substitutional Hf at a site 4.6 Å below the Ta(110) surface by rev-vdW-DF2 => height of Hf above the clean surface's top atoms -4.56 Å, displacement of Hf from the lattice site 0.01 Å, distance from Hf to the nearest Ta 2.91 Å, Bader charge of Hf 0.78 e, largest displacement of a host atom 0.07 Å
first intermediate in the aqueous oxidation of the Ge-Si bond of Ge(OSiH3)3-SiH3 (a cluster model of SiGe under its native oxide) by H2O2, 3 further explicit waters, etchant at 1 mol/L, multistep oxidation; at this point: with the bond whole by B3LYP-D4/C-PCM => Ge-Si distance (bond to the leaving group) 2.435 Å
GaAs, defect pair of a N-on-As substitution and a Ga vacancy defect, charge -1, spin 1, about Cs symmetry, nucleus: As with 3 Ga at 2.44 to 2.46 Å, with the most spin, mean of 2 alike by HSE (remark: the isotropic part lacks core polarization; in a test radical the isotropic part was over 25% off the all-electron value) => principal ⁷⁵As hyperfine value (smallest in size) 124 MHz, principal ⁷⁵As hyperfine value (middle in size) 127 MHz, principal ⁷⁵As hyperfine value (largest in size) 349 MHz
neutral Br atom interacting with a neutral Ba atom in vacuum, lowest electronic state found, head-on collision, vs. center-of-mass energy by scalar-relativistic Hartree-Fock (remark: not checked against measurements) => distance of closest approach (at 1000 eV) 0.693 Å, distance of closest approach (at 3000 eV) 0.4861 Å
bare W(110) slab, surface W atom (bonded to 10 W, and to Si of the adsorbate; 0.1 Å above the adsorbate-free surface's top heavy atom; one of 3 alike) beside reacted Si(nPr)Cl3 (split into C3H7Si (on W) and 3 × Cl (on W)), adsorbed at an areal density of 0.88/nm² by RPBE ΔSCF on r2SCAN+rVV10 geometries (remark: its lab check passed, but had no case like this; other products may be lower) => core-level W 4f7/2 binding energy (from the Fermi level, calibrated to one measured line) 31.22 eV, core-level W 4f7/2 binding-energy shift (relative to the substrate's own line) -0.17 eV
SiO adsorbed on the Mo(110) surface precovered with 16.9 × 10^14 Si atoms/cm², supercell area of 1.12 nm² by RPBE//rev-vdW-DF2 (remark: the same calculation in rev-vdW-DF2 missed its lab check on clean surfaces) => adsorption energy (negative if bound) -1.44 eV, change in adsorption energy from the clean surface (positive if weaker) 1.26 eV
gaseous titanium tetrafluoride (TiF4), Ti atom (bonded to 4 F), molecule in vacuo by r2SCAN ΔSCF on r2SCAN+rVV10 geometries (remark: less sure for a transition metal in a compound) => core-level Ti 2p3/2 binding-energy shift (relative to Ti bonded to 4 Cl in gaseous TiCl4) 2.41 eV, initial-state part of the Ti 2p3/2 shift (relative to Ti bonded to 4 Cl in gaseous TiCl4) 0.50 eV, final-state (screening) part of the Ti 2p3/2 shift (relative to Ti bonded to 4 Cl in gaseous TiCl4) 1.91 eV
ZrO$_2$ (polar orthorhombic, No. 29) doped with Gd and Nb on 6.25% and 6.25% of the cation sites respectively, zero external stress, one Zr$_{28}$Gd$_2$Nb$_2$O$_{64}$ SQS supercell, one domain, index 1 for the long axis and 3 for the polar axis, pointing along P relative to fluorite by HSE (remark: not checked against measurements) => piezoelectric constant e33 -1.56 C/m², piezoelectric constant e31 -2.39 C/m², piezoelectric constant e32 -1.95 C/m², piezoelectric constant e15 -0.37 C/m², piezoelectric constant e24 0.72 C/m²
clean (100) surface of TiN, reaction Mo(NtBu)2(NMe2)2 → Mo(NtBu)2(NMe2)* + NMe2* (Mo(NtBu)2(NMe2)2 = bis(tert-butylimido)bis(dimethylamido)molybdenum) at a full inhibitor layer of acetylacetone (enol) (bound by Hacac → C5H7O2* + ½ H2; 3.4 per nm²), less one molecule per cell,, surface cell area 1.78 nm² by optB88-vdW//r2SCAN+rVV10 (remark: not checked against measurements; an unconfirmed saddle) => transition-state energy (relative to the separated reactants) 1.44 eV, activation barrier (from the adsorbed state) 2.44 eV, shift of the transition-state energy by the inhibitor (inhibited less uninhibited surface, each at its best site) 4.06 eV
amorphous InGaZnO4, O atom (bonded to 1 In, 1 Ga and 2 Zn; 3.20 Å from the defect) at an O vacancy holding two H (charge 0; as two H on metals; the missing O was bonded to 3 In and 1 Ga; nearest metals Ga at 1.7 Å, In at 2.1 Å, In at 2.3 Å, In at 2.6 Å and Zn at 3.4 Å) by LAK on r2SCAN geometries (remark: such values missed their lab check; a learned potential made the glass) => quadrupole coupling C_Q of ¹⁷O -2.80 MHz
surface reaction C5H5* → cyclo[CCHCHCHCH]* + H* over Ir(111) by harmonic transition-state theory on rev-vdW-DF2 (remark: this method missed its lab check on barriers) => log10 of the forward rate constant in s⁻¹ (200 °C) 2.8, log10 of the forward rate constant in s⁻¹ (300 °C) 4.7, log10 of the forward rate constant in s⁻¹ (400 °C) 6.0, log10 of the backward rate constant in s⁻¹ (300 °C, per site at unit coverages) 8.6
rutile MgF2 (P42/mnm), As on F's site by HSE (remark: this charge state isn't settled) => distance from the As atom to its nearest neighbour, F (charge +4) 1.80 Å, displacement of the As atom from the lattice site (charge +4) 1.36 Å, distance from the As atom to its nearest neighbour, F (charge +3) 1.79 Å, displacement of the As atom from the lattice site (charge +3) 1.44 Å, distance from the As atom to its nearest neighbour, F (charge +2) 1.88 Å, displacement of the As atom from the lattice site (charge +2) 1.14 Å
the second transition state in the aqueous cleavage of the Si-Si bond of Si(SiH3)2(OH)-SiH3 (a cluster model of silicon) by OH⁻, 1 further explicit water, etchant at 1 mol/L, associative path; at this point: Si-Si breaks by B3LYP-D4/C-PCM => Si-Si distance (bond to the leaving group) 2.745 Å, magnitude of the imaginary frequency 82 cm-1
breakdown of CCN already adsorbed on Al/Ni-terminated NiAl(110) into CN* and adsorbed C by rev-vdW-DF2 => C-C distance in the transition state (breaking bond) 1.90 Å, magnitude of the transition state's imaginary frequency (rigid slab) 405 cm-1, net Bader charge on the adsorbate in the transition state -1.96 e, zero-point correction to the forward barrier -0.06 eV
beta-Si$_3$N$_4$ (P6$_3$/m), Re-on-Si substitution by HSE => distance from the Re atom to its nearest neighbour, N (charge -5) 1.88 Å, displacement of the Re atom from the lattice site (charge -5) 0.79 Å
(101) surface of α-cristobalite SiO$_2$ with a single-silanol density of 4.9 nm⁻², O atom (in C9H17N2O3Zr; bonded to C and O; accepting an H bond from O) of the adsorbed product of the step O-Zr(C5H5)(NMe2)2* + O3 → O-Zr(C5H5)(NMe2)(NMeCH2-OOOH)* (earlier: ZrCp(NMe2)3 binds at O-H and loses NMe2 as HNMe2), adsorbed at an areal density of 0.61/nm² by HSE06 ΔSCF on r2SCAN+rVV10 geometries (remark: not checked against measurements; the product may have lower forms; less sure, as electrons probably drifted into a level that the hole pulls down) => core-level O 1s binding-energy shift (relative to O bonded to O in gaseous O3) -2.64 eV
Sn$_2$GaNb$_5$ (I4/mcm), r2SCAN-optimized geometry by GGA-PBEsol => mean Fermi velocity 3.36 ×10⁵ m/s
ScSi (Cmcm), Sc vacancy defect by RPBE + transition-state theory with r2SCAN vibrations (remark: the same calculation in r2SCAN missed its lab check on diffusion in compounds) => log10 of the defect's own diffusion coefficient in cm²/s at 300 °C (along a) -19.6
wurtzite ZnO with 8.33% Li and 8.33% Al on the cation sublattice, zero external stress, random alloy modelled by one Zn$_{40}$Li$_4$Al$_4$O$_{48}$ SQS by DFT-LDA (remark: the same calculation in HSE06 missed its lab check) => calculated band gap (counting any defect levels) 0.89 eV
atomic Ru adsorbed on Ru(0001) precovered with 9.8 NH per nm², supercell area of 1.02 nm² by rev-vdW-DF2 => shortest bond from adsorbate Ru to surface Ru 2.38 Å
Mo(OH)Cl$_2$(ads) on β-Mo$_2$N(001) (Mo/N-term.) by rev-vdW-DF2 (remark: this method missed its lab check; some starts fell apart, so it may be short-lived) => formation energy (against Mo(s), HCl(g), H2O(g) and H2(g)) -3.86 eV
gas-phase dissociation MoCl4(OiPr)⁻ → MoCl3(OiPr) + Cl⁻ by ωB97M-V//ωB97X-D3(BJ) (remark: not checked against measurements) => dissociation energy at 0 K 2.44 eV
polar orthorhombic (Pca21) Hf0.5Zr0.5O2 with Sc on 6.25% of the cation sites, compensating vacancies on 1.56% of the O sites and uncompensated vacancies on 1.56% of the O sites, stress-free, one quasi-random Hf15Zr15Sc2O62 cell, uniform polarization reversal with oxygen crossing the cation planes, through Pbcm by DFT-LDA (remark: the same calculation in r2SCAN+rVV10 missed its lab check; real films switch at far lower fields) => intrinsic coercive field from the path's steepest slope (forward) 17.1 MV/cm, intrinsic coercive field from the path's steepest slope (backward) 16.8 MV/cm
amorphous MoO3 with 4.1 OH per nm² (a model of molybdenum's native oxide) versus amorphous SiO2 with 4.1 OH per nm², initial uptake of MoCl5 with no inhibitor, precursor at 10 Pa by transition-state theory on r2SCAN+rVV10 (no better than guessing on published processes) (remark: this method missed its lab check on sticking probabilities; first steps on ideal surfaces, not a film's selectivity; one patch of a glass that a learned potential made; the limits are for a further step that takes 1 s or no time; the slab has a lower form; this approach missed its lab check on selectivity; uptake on SiO2 may be too low; uptake on oxidised Mo is rough) => lower limit of log10 of the uptake rate on oxidised Mo over that on SiO2 (250 °C) -1.7, lower limit of log10 of the uptake rate on oxidised Mo over that on SiO2 (400 °C) -1.3, lower limit of log10 of the uptake rate on oxidised Mo over that on SiO2 (550 °C) -1.0, upper limit of log10 of the uptake rate on oxidised Mo over that on SiO2 (250 °C) 1.0, upper limit of log10 of the uptake rate on oxidised Mo over that on SiO2 (400 °C) 1.5, upper limit of log10 of the uptake rate on oxidised Mo over that on SiO2 (550 °C) 1.5